[r²SCAN+rVV10] isolated slab with 12 metal-atom layers built from bulk ferroelectric Pca21 ZrO2 in the (011) orientation, without surface passivation, polar axis along [001] (remark: not checked against measurements; it may have no barrier to the lower form; only metastable): mean bond length in cation layer 7 (counted from the polarization's positive face) = 2.132 Å, mean bond length in cation layer 8 (counted from the polarization's positive face) = 2.135 Å, mean bond length in cation layer 9 (counted from the polarization's positive face) = 2.130 Å, mean bond length in cation layer 10 (counted from the polarization's positive face) = 2.133 Å, mean bond length in cation layer 11 (counted from the polarization's positive face) = 2.133 Å, mean bond length in cation layer 12 (counted from the polarization's positive face) = 2.091 Å